Calculations on Zr₅Ge₄ in P6₃/mcm, #193 (compare: structure) with BEEF-vdW yield a formation energy calculated with the BEEF-vdW functional of -0.788 eV per atom, a Bayesian error estimate for the energy of formation (BEEF-vdW) of 0.135 eV per atom, a BEEF-vdW error estimate for the energy above the trial's reported lower-lying structure of 12 meV per atom and an ensemble probability of being more stable than the lower-energy structure reported in its trial of 1 %.
Calculations on Rh3GaSb in P4/nmm (compare: mixture) with BEEF-vdW yield a formation energy calculated with the BEEF-vdW functional of -0.435 eV per atom, a Bayesian error estimate for the energy of formation (BEEF-vdW) of 0.107 eV per atom, an uncertainty in the energy above the competing-phase mixture of 24 meV per atom and a share of ensemble functionals that energetically favor it over the mixture of competing phases of 21 %.
With BEEF-vdW, we obtain for AuInO₂ in R3̄m, #166 (compare: mixture) a formation energy calculated with the BEEF-vdW functional of -0.998 eV per atom, a Bayesian error estimate for the energy of formation (BEEF-vdW) of 0.183 eV per atom, an uncertainty in the energy above the competing-phase mixture of 53 meV per atom and a share of ensemble functionals that energetically favor it over the mixture of competing phases of 52 %.
With BEEF-vdW, we obtain for MoIr in P4/mmm, #123 (compare: structure) a formation energy calculated with the BEEF-vdW functional of -0.296 eV per atom, a Bayesian error estimate for the energy of formation (BEEF-vdW) of 0.046 eV per atom, a BEEF-vdW error estimate for the energy above the trial's reported lower-lying structure of 6 meV per atom and an ensemble probability of being more stable than the lower-energy structure reported in its trial of 0.00 %.